DFT results

We ran RPBE//r²SCAN+rVV10 on the etch step (*N)2(*NH)Si(NH2) + HF(g) → (*N)2SiF(NH2)···*NH2 (HF adding across the Si-N back bond (to *NH), with a neighbouring group of the surface as the proton's relay) on β-Si3N4(0001) with surface densities of 6.0 NH2/nm² and 6.0 NH/nm² (1.50 nm² slab cell) (remark: r2SCAN+rVV10 missed its lab check on barriers) and found that its activation barrier relative to the adsorbed state is 1.66 eV, its ETS − E_separated reactants is 1.16 eV and its Ea,rev is 0.30 eV.

When the reaction Si-F + HCl → Si-Cl + HF of one molecule with one Si-F bond in amorphous fluorinated silicon oxide (SiOF) with 7 at.% fluorine (simulation cell Si36F8O68) (at the bond with the most stable TS found) is calculated with rev-vdW-DF2 on r²SCAN+rVV10 geometries (remark: barely checked against measurements; the glass is a bond-switching model; probably about 0.2 eV too low, to judge by coupled cluster on molecules), the barrier to reaction from the molecule's energetically most favourable state beside the bond is 1.54 eV.

When the reaction MoCl5 → MoCl4(CH3)* + Cl* (in which the surface's Si-C bond parts, with what it took from the surface in brackets) on amorphous SiO2 slab bearing 4.1 surface Si-CH3 groups per nm² (in-plane cell area 1.45 nm²) is calculated with r²SCAN+rVV10 (remark: this method missed its lab check on barriers; may include the release of crowding strain; one patch of a glass that a learned potential made; the slab may have a lower form), the activation energy from the adsorbed state is 2.15 eV and the energy of the transition state with respect to the separated reactants is 1.63 eV.

We ran rev-vdW-DF2//r²SCAN+rVV10 on the reaction GeCl4(g) → GeCl3* + Cl* (dissociative adsorption) at two bonded surface atoms (bare Si and bare Si) on hydrogen-passivated silicon (110) surface outside the reaction site (in-plane supercell area 1.25 nm²) (remark: r2SCAN+rVV10 missed its lab check on barriers) and found that its activation barrier relative to the adsorbed state is 0.05 eV, its ETS − E(separated reactants) is -0.33 eV, its reverse reaction barrier is 2.50 eV and its overall activation energy, largest rise from any state to a later one is 0.05 eV.

When the reaction OH* + BuPO3H2 → O2P(OH)Bu* + H2O (BuPO3H2 = butylphosphonic acid) on OH-terminated amorphous HfO2 (6.7 OH nm⁻²) (in-plane cell area 1.19 nm²) is calculated with HSE06-D3(BJ)//r²SCAN+rVV10 (remark: r2SCAN+rVV10 missed its lab check on barriers; a higher saddle may lie on the way; a lower path may exist; one patch of a glass that a learned potential made), the activation energy from the adsorbed state is 0.15 eV, the energy of the transition state with respect to the separated reactants is -2.18 eV and the highest energy barrier from a minimum lying on the path itself is 0.29 eV.

When the reaction SiMe3(NMe2) → SiMe3* + NMe2* (dissociative adsorption) on bare Ge(100)-p(2×2), buckled-dimer reconstruction (in-plane supercell area 1.28 nm²) is calculated with RPBE//r²SCAN+rVV10 (remark: r2SCAN+rVV10 missed its lab check on barriers), the activation barrier relative to the adsorbed state is 1.12 eV, the ETS − E(separated reactants) is 1.26 eV, the reverse reaction barrier is 1.28 eV and the overall activation energy, largest rise from any state to a later one is 1.26 eV.

We ran rev-vdW-DF2//r²SCAN+rVV10 on the reaction H* + H* → H2(g) (recombinative desorption) at the two atoms of one dimer (Ge-H and Ge-H) on Si(001)-(2×1):H (in-plane supercell area 2.36 nm²) (remark: r2SCAN+rVV10 missed its lab check on barriers) and found that its E_act is 2.04 eV and its reverse reaction barrier relative to the adsorbed product state is 0.93 eV.

When the reaction SiH3(NSi2H6) → SiH2(NSi2H6)* + H* on bare W(110) (1.13 nm² cell) is calculated with optB88-vdW//r²SCAN+rVV10 (remark: r2SCAN+rVV10 missed its lab check on barriers), the activation energy from the adsorbed state is 0.00 eV and the energy of the transition state with respect to the separated reactants is -5.37 eV.

We ran r²SCAN+rVV10 on the reaction InCp → In* + C5H5* (InCp = (cyclopentadienyl)indium) on bare Mo(110) (1.12 nm² cell) (remark: this method missed its lab check on barriers; a higher saddle may lie on the way; the adsorbed molecule has a nearly broken bond) and found that its activation energy from the adsorbed state is 0.13 eV.

We ran rev-vdW-DF2//r²SCAN+rVV10 on the reaction Ru(tmm)(CO)3 → Ru(tmm)(CO)2* + CO* (Ru(tmm)(CO)3 = tricarbonyl(trimethylenemethane)ruthenium) at a full inhibitor layer of pyrrole (bound by pyrrole → C4H4N* + ½ H2; 3.9 per nm²) on TiN(100) (clean surface) (in-plane cell area 1.78 nm²) (remark: not checked against measurements; from a constrained structure, not a true saddle; its electronic state is in doubt; the inhibitors move aside, over an unknown barrier) and found that its activation energy from the adsorbed state is 2.02 eV.